With HSE, we obtain for Rb$_{2}$SiSb$_{2}$ (Ibam) (+0.5% (010) biaxial strain) a maximum distance from Si to its first-shell neighbors of 2.608 Å and an out-of-plane strain normal to (010) of -0.186 %.

With r²SCAN, we obtain for GeSi$_{13}$ (Cm) (external pressure of 1 GPa) a maximum distance from Si to its first-shell neighbors of 2.389 Å and a ΔV/V$_{0}$ of -1.016 %.

With r²SCAN, we obtain for ZnSiO$_{3}$ (Ibam) (uniaxial strain ∥ [001]: -1%) a maximum distance from Si to its first-shell neighbors of 1.621 Å and a ⟨ε$_{⊥}$⟩ of 0.510 %.

Calculations on Sc2MnCuSi4 (Amm2) (+1.2% biaxial strain in the (001) plane) with r²SCAN yield a maximum distance from Si to its first-shell neighbors of 3.057 Å and an out-of-plane strain normal to (001) of -0.648 %.